Computed values

Calculations on a C atom (in a molecule with no bond to the surface; bonded to 2 O and C) of intact adsorbed tBuCOOH on OH-terminated amorphous SiO2 (4.1 OH nm⁻²) (coverage = 0.69/nm2) with r2SCAN ΔSCF on r2SCAN+rVV10 geometries (remark: its lab check passed, but had no case like this; one small patch, and a learned potential made the glass; the surface is metastable, as it has a lower form; less sure, as electrons probably drifted into a level that the hole pulls down) yield a C 1s BE (vs. E_vac of the adsorbate-free surface, one-point calibration to experiment) of 294.71 eV.